Within r²SCAN+rVV10, a Si atom (in C5H16NSi, which has no bond to the surface; bonded to 3 C and N) of reacted SiMe3(NMe2) (turned into C5H16NSi (with H from the slab, with no bond to the surface)) on zinc-blende ZnS(110) with mixed molecular and dissociated H2S, one per top Zn, one third as SH and H (at a coverage of 0.82/nm²) (remark: the surface is metastable, as it has a lower form; other products may be lower) is found to have a d_min(Si–C) of 1.85 Å, a maximum Si–C bond length of 1.86 Å, a r(Si-N) of 1.85 Å and a height along the surface normal, measured from the adsorbate-free slab's topmost heavy atom of 3.3 Å.